DFT results

[r2SCAN0] La2Si3O9 in P-1, triclinic: static relative permittivity = 7.9